Compound  Symmetry  System  Functional  Remark  Result
Be2Pb2P3Sb  C2  lattice fixed to that of Be2Sn2P3Sb  HISS+SOC  doubtful  theoretical minimum direct band gap 0.472 eV
SrLaPt2Zn2  P-3m1  -  DFT-LDA  -  V/N 21.5 A^3/atom